{"compound": "Si2Sb2Te5Se", "space_group": "P1", "method": "optB86b-vdW", "SiSbTe3–SiSbSe3 mixing energy (R-3 endmembers as reference) [meV atom⁻¹]": 3.072}